Computed values

At the GFN1-xTB (tight binding) level, β-Si3N4 (space group P63/m) (+1% biaxial strain in the (0001) plane, other dimensions held) shows a directionally averaged hole effective mass (harmonic mean) of 1.741 m_0, a strain energy E_s of 3.340 meV per atom and a mean in-plane stress (negative in compression) of 4.616 GPa. At the PET-MAD-S 1.6+D3(BJ) (machine-learned potential) level, Hf2SnO6 (space group P-3m1, #164) (external pressure of 7.5 GPa) shows a cell volume per atom of 10 Å^3/atom. At the SevenNet-0 (machine-learned potential) level, CaZrIn3Sn3 (space group P4mm, #99) shows an E_f of -0.3 eV/atom. At the DFT (PBEsol) level, BaMoO3 (space group Cmcm, #63) shows a magnetic moment of 0.3 μB per atom.